Computed values

## YPt₄CuGa₂ (R3̄m, rhombohedral)
r2SCAN results
hyperbolic bandwidth: 0.00 eV
average imaginary part of the interband relative permittivity (800–2500 nm): 38

## NdNi2Bi2 (P4/nmm)
r2SCAN results
Fermi-level density of states: 0.43 per eV per atom